{"formula": "In₂O₇Zn₄", "sg": "No. 194", "xc": "r2SCAN", "percentage change in lattice constant a for a volume change of 1%": 0.29, "percent change in lattice parameter c per 1% change in volume": 0.42}
{"formula": "Cu₂Fe₂O₅S₂Sr₃", "sg": "No. 139", "xc": "r2SCAN", "percentage change in lattice constant a for a volume change of 1%": 0.22, "percent change in lattice parameter c per 1% change in volume": 0.56}
{"formula": "Ruddlesden-Popper Ba₂O₄Zr", "sg": "No. 139", "xc": "r2SCAN", "percentage change in lattice constant a for a volume change of 1%": 0.32, "percent change in lattice parameter c per 1% change in volume": 0.36}
{"formula": "GaInS₃", "sg": "No. 36", "xc": "r²SCAN+rVV10", "percentage change in lattice constant a for a volume change of 1%": 0.11, "percent change in lattice parameter b per 1% change in volume": 0.73, "percent change in lattice parameter c per 1% change in volume": 0.16}
{"formula": "PbSnTe₂", "sg": "No. 123", "xc": "r²SCAN+rVV10", "percentage change in lattice constant a for a volume change of 1%": 0.33, "percent change in lattice parameter c per 1% change in volume": 0.34}
{"formula": "FeB-type PtY", "xc": "r2SCAN", "percentage change in lattice constant a for a volume change of 1%": 0.55, "percent change in lattice parameter b per 1% change in volume": 0.13, "percent change in lattice parameter c per 1% change in volume": 0.32}
{"formula": "BiO₃Y", "sg": "No. 62", "xc": "r2SCAN", "percentage change in lattice constant a for a volume change of 1%": 0.33, "percent change in lattice parameter b per 1% change in volume": 0.40, "percent change in lattice parameter c per 1% change in volume": 0.27}
{"formula": "Mn5Si3-type pentatitanium trisilicide", "xc": "r2SCAN", "percentage change in lattice constant a for a volume change of 1%": 0.30, "percent change in lattice parameter c per 1% change in volume": 0.40}
{"formula": "stibnite antimony(III) sulfide", "xc": "r²SCAN+rVV10", "percentage change in lattice constant a for a volume change of 1%": 0.59, "percent change in lattice parameter b per 1% change in volume": 0.06, "percent change in lattice parameter c per 1% change in volume": 0.35}
{"formula": "BaCuTe₃Y", "sg": "No. 63", "xc": "r²SCAN+rVV10", "percentage change in lattice constant a for a volume change of 1%": 0.27, "percent change in lattice parameter b per 1% change in volume": 0.43, "percent change in lattice parameter c per 1% change in volume": 0.30}
{"formula": "magnesium sulphate", "sg": "No. 63", "xc": "r2SCAN", "percentage change in lattice constant a for a volume change of 1%": 0.11, "percent change in lattice parameter b per 1% change in volume": 0.35, "percent change in lattice parameter c per 1% change in volume": 0.54}
{"formula": "Au₂O₇Se₂", "sg": "No. 32", "xc": "r²SCAN+rVV10", "percentage change in lattice constant a for a volume change of 1%": 0.36, "percent change in lattice parameter b per 1% change in volume": -0.02, "percent change in lattice parameter c per 1% change in volume": 0.66}
{"formula": "BaO₈P₂Th", "sg": "No. 15", "xc": "r2SCAN", "percentage change in lattice constant a for a volume change of 1%": 0.31, "percent change in lattice parameter b per 1% change in volume": 0.21, "percent change in lattice parameter c per 1% change in volume": 0.46}
{"formula": "O₇STe₂", "sg": "No. 31", "xc": "r²SCAN+rVV10", "percentage change in lattice constant a for a volume change of 1%": 0.08, "percent change in lattice parameter b per 1% change in volume": 0.12, "percent change in lattice parameter c per 1% change in volume": 0.80}
{"formula": "MnN₂Se₂", "sg": "No. 12", "xc": "r²SCAN+rVV10", "percentage change in lattice constant a for a volume change of 1%": 0.09, "percent change in lattice parameter b per 1% change in volume": 0.11, "percent change in lattice parameter c per 1% change in volume": 0.77}
{"formula": "SnSb4Se7", "sg": "P-3m1", "xc": "r²SCAN+rVV10", "percentage change in lattice constant a for a volume change of 1%": 0.17, "percent change in lattice parameter c per 1% change in volume": 0.66}